At the HSE06+D3 level, ordered InSe0.75S0.25 (P1) (remark: doubtful: it relaxed to a cell whose proportions differ from the given one's by over 8%) shows a calculated band gap of 2.10 eV.
According to PBEsol+D3(BJ), CdHgZn2TeSe3 (Pm) has a calculated band gap of 0.00 eV.
According to HISS, the (100) facet of ordered ZnSe0.2Te0.8 (I-4m2) (d_slab = 4.2 Å) has a calculated band gap of 3.17 eV.
At the HSE06 level, the (001) facet of Sr2Au (Pnnm) (d_slab = 6.7 Å) shows a calculated band gap of 0.00 eV.
At the LDA level, the (001) facet of Ti2Ga (Cmcm) (d_slab = 11.3 Å) shows a calculated band gap of 0.00 eV.
According to PBEsol, the (110) facet of ordered W0.625Mo0.375 (P4/mmm) (d_slab = 8.9 Å) has a calculated band gap of 0.00 eV.
According to vdW-DF3-opt1, CaAuZn2Ga (Fmm2) has a calculated band gap of 0.00 eV.
According to HISS, V3C (Pmmn) has a calculated band gap of 0.00 eV.
At the PBEsol level, the (110) facet of Cs2RbFeF6 (Fm-3m) (d_slab = 13.0 Å) shows a calculated band gap of 1.28 eV.
At the r2SCAN level, the (10-11) facet of TaNiSi (R-3m) (d_slab = 6.6 Å) shows a calculated band gap of 0.00 eV.
According to MS-B86bl, ordered CaMg0.25Zn0.75 (I4/mmm) has a calculated band gap of 0.00 eV.
At the PBEsol level, a (001) slab of MoIr2 (~11 Å thick ({0001} of the parent hexagonal lattice)) shows a calculated band gap of 0.00 eV.
At the CAM-B3LYP level, PbCdSn2S4 (C2/m) shows a calculated band gap of 3.16 eV.
At the PBEsol level, the (010) surface of Ba2CoB2O6 (C2/m) (7.9 Å film) (remark: not the ground state) shows a calculated band gap of 0.20 eV.
At the WC level, a (10-10) film of Ba2LaAg6 (about 7 Å thick ({11-20} on the underlying hexagonal axes), with Hg for the outermost Ag) shows a calculated band gap of 0.00 eV.
At the HSE06 level, Fe2PtNi4 (Cm) shows a calculated band gap of 0.00 eV.
At the HISS level, LiYCu2P2 (P-3m1) shows a calculated band gap of 0.00 eV.
At the r2SCAN+SOC level, the (100) facet of Ag3Cu (P4/nmm) (d_slab = 4.3 Å) shows a calculated band gap of 0.00 eV.
According to HSE06, the (11-20) facet of TiAuAl (P63/mmc) (d_slab = 4.4 Å) has a calculated band gap of 0.00 eV.
At the PBEsol level, Sc5SiSe3S (Cm) shows a calculated band gap of 0.00 eV.
At the HSE12s level, Mg2PdIn (P4/mmm) shows a calculated band gap of 0.00 eV.
According to HISS, V2AgO6 (P-1) has a calculated band gap of 2.76 eV.
At the HSE06 level, a (11-20) slab of Cs3K2AuAs2 (thickness ≈ 9 Å, indices referred to the ordered cell, Ag substituted for the outermost Au) shows a calculated band gap of 0.62 eV.
According to HSE06, a (110) slab of ZrAuGa (roughly 13 angstroms thick) has a calculated band gap of 0.00 eV.